* pristine rhodium (111) substrate, surface Rh atom (bonded to 9 Rh, and to Al of the adsorbate; level with the adsorbate-free surface's top heavy atom) beside reacted AlMe2Cl (split into CH3AlCl (on Rh) and CH3 (on Rh)), at a coverage of 1.01/nm²: PBEsol ΔSCF on r2SCAN+rVV10 geometries (remark: its lab check passed, but had no case like this; other products may be lower) core-level Rh 3d5/2 binding energy (from the Fermi level, calibrated to one measured line) 306.83 eV, core-level Rh 3d5/2 binding-energy shift (relative to the substrate's own line) -0.39 eV